| Formula | System | Functional | Remark | Axial hyperfine parameter b of copper-63 (A∥ = a_iso + 2b) [MHz] |
|---|---|---|---|---|
| zinc monoxide | Cu substitutional on Zn neighboring a Na substitutional on Zn, charge 0, spin 1, about Cs symmetry, nucleus: Cu with 4 O at 1.84 to 1.93 Å, part of the defect and with the most spin | hybrid DFT (HSE06) | transition-metal guests' couplings missed their lab check; the orbital term is left out, and may be large | -37.8 |